We ran HSE06 on the (101) surface of MgZnSi2P4 [I-4] (ending in half a plane of P over Mg, from the bulk band edges) and found that its E_vac − E_CBM is 3.21 eV.
When a random substitutional alloy of Cu2ZnSi0.75Ge0.25S4 [Pmn2_1] is calculated with r²SCAN, the mean Si–S NN distance is 2.15 Å and the mean Ge–S NN distance is 2.24 Å.
We ran r2SCAN+rVV10 on the (2-1-16) surface of rhombohedral InIrSe3 [R-3] (Se-terminated, with Se and In2Ir2Se2 beneath, from the bulk band edges) and found that its E_vac − E_CBM is 5.03 eV.
When the (001) surface of tetragonal GdBi2O4I [P4/mmm] (terminated by a half-occupied layer of I, with Bi beneath) is calculated with r²SCAN, the out-of-plane displacement of outer iodine atoms (positive away from the slab centre) is -0.18 Å.
When Ag migration by the interstitial mechanism in SrTiO3 (tetragonal, charge +2, unpaired electrons: 1) is calculated with RPA+ on HSE06's orbitals (remark: this method missed its lab check), the 3D migration barrier is 2.13 eV.
We ran r2SCAN+rVV10 on the (100) surface of AgAuCl4 [C2/c] (ending in Cl over Cl and AgAu) and found that its out-of-plane displacement of outer chlorine atoms (positive away from the slab centre) is -0.01 Å.
We ran r2SCAN+U on the (11-1) surface of monoclinic NaCrSi2O6 [C2/c] (NaO-terminated, with SiO beneath) and found that its γ_surf is 1.40 J m-2.
When N replacing O (N_O) in rhombohedral GaAl3O6 [R-3] (site 18f at 0.01 0.71 0.37) is calculated with r2SCAN with HSE06 band edges (remark: further charges may be stable), the (3+/2+) level relative to the valence band maximum is 0.89 eV, the (3+/2+) level's depth below the conduction band minimum is 6.00 eV, the (2+/0) level relative to the valence band maximum is 1.31 eV, the (2+/0) level's depth below the conduction band minimum is 5.58 eV, the (0/1-) level relative to the valence band maximum is 2.78 eV and the (0/1-) level's depth below the conduction band minimum is 4.10 eV.
We ran r2SCAN+rVV10 with HSE06 band edges on a vacancy on the Be sublattice (V_Be) in cubic Cd3BeSe4 [P-43m] (in the growth that favours it most) and found that its formation energy in the -2 charge state with the Fermi level at the valence band maximum is 3.36 eV.
When S replacing P (S_P) in monoclinic IrSbP [P2_1/c] (in the growth that favours it most) is calculated with r2SCAN with HSE06 band edges (remark: further charges may be stable), the energy of defect formation with the Fermi level at the gap centre is 0.81 eV.
We ran HSE06 on a vacancy on the In sublattice (V_In) in rhombohedral HgIn4As4Se [R3m] (site 3a at 0 0 0.6) and found that its (1+/0) level relative to the valence band maximum is 0.30 eV and its (1+/0) level's depth below the conduction band minimum is 0.00 eV.
When the (001) surface of orthorhombic MnIr6Al5 [Cmmm] (terminated by a half-occupied layer of MnAl2, with 3 Ir beneath) is calculated with r²SCAN, the γ_surf is 2.77 J m-2.
When the (111) surface of L21 Co2NbAl (terminated by a half-occupied layer of Al, with Co beneath) is calculated with r²SCAN, the out-of-plane displacement of outer aluminum atoms (positive away from the slab centre) is -0.15 Å.
We ran r2SCAN+rVV10 on the (001) surface of monoclinic Ti3Sn5S12 [Pm] (S-terminated, with Sn and S beneath, from the bulk band edges) and found that its E_vac − E_CBM is 4.69 eV.
We ran r2SCAN with HSE06 band edges on the C self-interstitial (C_i) in 4H-silicon carbide [P6_3mc] and found that its number of unpaired electrons in the +2 charge state is 0.00, its number of unpaired electrons in the +1 charge state is 1, its number of unpaired electrons in the 0 charge state is 2, its number of unpaired electrons in the -1 charge state is 1 and its number of unpaired electrons in the -2 charge state is 0.00.
When the (10-11) surface of hexagonal EuCdSn [P6_3mc] (Eu-terminated, with Cd beneath) is calculated with r²SCAN, the WF is 2.77 eV.